Calculated properties

| compound | case | functional | remark | result |
|---|---|---|---|---|
| Au self-diffusion along the Σ11 (113)[1-10] symmetric tilt grain boundary in fcc Au | - | GGA-PBEsol | the same calculation in r2SCAN missed its lab check; may depend on the cell's width | activation energy in the easiest direction minus the bulk value -0.48 eV |
| Rh self-diffusion along the Σ5 (001) twist grain boundary in fcc Rh | - | RPBE | the same calculation in r2SCAN missed its lab check; may depend on the cell's width | activation energy in the easiest direction minus the bulk value -1.93 eV |
| Ni diffusion along the Σ9 (221)[1-10] symmetric tilt grain boundary in fcc Ag | - | GGA-PBEsol | the same calculation in r2SCAN missed its lab check; may depend on the cell's width | activation energy in the easiest direction minus the bulk value -1.15 eV; Q_gb,min − Q_bulk + E_seg -1.20 eV |
| O diffusion along the Σ13 (431)[-111] symmetric tilt grain boundary in bcc Mo | - | GGA-PBEsol | the same calculation in r2SCAN missed its lab check; the saddle lies below the minimum in this method, so it's no true barrier | activation energy in the easiest direction minus the bulk value 0.88 eV; Q_gb,min − Q_bulk + E_seg -1.41 eV |
| Mo self-diffusion along the coincidence interface of Mo(110) with bcc Ta(110) | 9:8 interface supercell, azimuthal rotation 19.5°, misfit strain of 1.1% and 1.1% taken up by Ta | r²SCAN | this method missed its lab check; an idealized interface; metastable, as the host can rebuild around the defect; the defect probably lies lower away from the interface; an atom of the conductor has entered the other material | activation energy in the easiest direction minus the bulk value 0.34 eV |
| Ta transport along the Σ9 (221) symmetric [11̄0]-tilt grain boundary in face-centered cubic Cu | - | r²SCAN | this method missed its lab check; may depend on the cell's width | activation energy in the easiest direction minus the bulk value -0.67 eV; Q_gb,min − Q_bulk + E_seg -0.98 eV |
| Mo self-diffusion along the coincidence interface of Mo(110) with Ta-terminated WC-type TaN(0001) | periodic interface cell with 15:14 surface cells, 0.4° between the lattices, TaN strain 1.4% × -0.7% | RPBE | the same calculation in r2SCAN missed its lab check; an idealized interface; metastable, as the host can rebuild around the defect | activation energy in the easiest direction minus the bulk value -0.35 eV |